Computed values

KNa2Pb2Cl8 (space group P-1)
functional: r2SCAN meta-GGA
volume per atom: 30.4 Å³ per atom

(001) orthorhombic Mo-Co-Ni compound MoCoNi2 surface (space group Cmcm), 8.3 Å thick layer
functional: r2SCAN meta-GGA
specific surface energy: 2.50 J m⁻²